Q: What does transition-state theory on r2SCAN+rVV10 give for one H2O molecule in borosilicate glass (Si30B8O72 model, Si:B = 15:4) (at one cell's bottleneck, in a ring of 6 Si, 2 B and 8 O atoms, centred 2.18 Å from the nearest atom of the undisturbed glass, closest contact H to O 1.62 Å) (remark: not checked against measurements; the glass is a bond-switching model; uncertain by an order of magnitude or more; a real film may be far more permeable)?
A: The log10 of the permeability in mol/(m s Pa) (that cell's, dilute gas, 200 °C) is -20.7, the log10 of the permeability in mol/(m s Pa) (that cell's, dilute gas, 400 °C) is -19.2 and the log10 of the permeability in mol/(m s Pa) (that cell's, dilute gas, 900 °C) is -17.6.

Q: What does transition-state theory on r2SCAN+rVV10 give for one Xe atom in hydrogenated amorphous silicon carbonitride (SiCN:H) with 21% H (modelled as Si46N32C26H28) (at one cell's bottleneck, in a ring of 10 Si, 6 C and 4 N atoms, centred 1.83 Å from the nearest atom of the undisturbed glass, closest contact Xe to H 2.49 Å) (remark: not checked against measurements; the glass is a bond-switching model; uncertain by an order of magnitude or more; a real film may be far more permeable)?
A: The log10 of the permeability in mol/(m s Pa) (that cell's, dilute gas, 25 °C) is -42.1, the log10 of the permeability in mol/(m s Pa) (that cell's, dilute gas, 200 °C) is -31.8 and the log10 of the permeability in mol/(m s Pa) (that cell's, dilute gas, 400 °C) is -26.6.

Q: What does transition-state theory on r2SCAN+rVV10 give for one H2O molecule in amorphous Y2Si2O7 (at one cell's bottleneck, in a ring of 4 Y, 3 Si and 7 O atoms, centred 1.3 Å from the nearest atom of the undisturbed glass, closest contact H to O 1.39 Å) (remark: not checked against measurements; a learned potential made the glass; bonds of the glass change; may hold only below about 10^-6 Pa; for the intact gas, which may also react with the glass; one of the path's saddles is unconfirmed, so the barrier may be too low; a lower path may be missing; the top is approximate, as no saddle converged; uncertain by an order of magnitude or more; a real film may be far more permeable)?
A: The log10 of the permeability in mol/(m s Pa) (that cell's, dilute gas, 25 °C) is -32.4.